Simulation summary

Calculations on Zn3Hg2SeTe4 in R3m with Stillinger-Weber (force field) yield a G_VRH of 18.27 GPa, an E_VRH of 48.78 GPa, a single-crystal elastic constant C11 of 77.00 GPa, a single-crystal elastic constant C12 of 37.67 GPa, a single-crystal elastic constant C13 of 34.62 GPa and a single-crystal elastic constant C33 of 76.41 GPa. With DFT (r2SCAN), we obtain for Heusler GaNi2Nb a V/N of 13.1 Å^3/atom. Calculations on SnGeSi in P-3m1 (+5.4% shear strain between [11-20] and [1-100]) with hybrid DFT (HSE06) (remark: without LO-TO splitting) yield a highest phonon wavenumber at q = 0 (without LO–TO splitting) of 440 cm^-1. Calculations on CuHf4C2S in P-6m2 with MACE-MPA-0 (machine-learned potential) (remark: doubtful: the cell is unstable against strain in DFT) yield a bulk modulus of 127 GPa.